First-principles data

tetragonal Sc3NiZn2 (P4/mmm), (110) face, 6.8 Å thick film
functional: HSE06 hybrid DFT
computed VBM–CBM gap: 0.00 eV